First-principles data

We ran r²SCAN+rVV10 on the ReGaSi(110) surface (space group #129) (4.5 Å thick film) (remark: doubtful: it includes the strain energy of another functional's geometry) and found that its surface energy γ is 2.43 J/m².